compound  case  functional  remark  Kr Bader charge [e]  max. glass-atom displacement [angstrom]  deformation energy of the glass [eV]
a-GeS$_{2}$  one Kr atom, transition state with closest guest–host pair Kr···S at 3.19 Å, in one cell's bottleneck centred 2.36 Å from the nearest atom of the glass without the guest  r²SCAN+rVV10  a learned potential made the glass; what the saddle joins is unconfirmed; the barrier is only a lower bound for its path  -0.01  0.85  0.67
fluorosilicate glass (SiOF) with 7 atomic percent fluorine (model composition Si$_{36}$F$_{8}$O$_{68}$)  one Kr atom, at one cell's bottleneck, in a ring of 10 Si and 10 O atoms, centred 1.65 Å from the nearest atom of the undisturbed glass, closest contact Kr to F 2.71 Å, at the transition state  r²SCAN+rVV10  the glass is a bond-switching model  0.03  1.09  0.75